We ran HSE06@PBE on ZrSi2N4 (space group R3m) (+2.4% biaxial strain in the (0001) plane) and found that its calculated E_gap is 3.5 eV.
We ran PBE+D3 on Mg3ZnO4 (space group Cmmm) (remark: doubtful: it includes the strain energy of another functional's geometry) and found that its total-energy difference E − E_P3m1 is -68.40 meV atom⁻¹.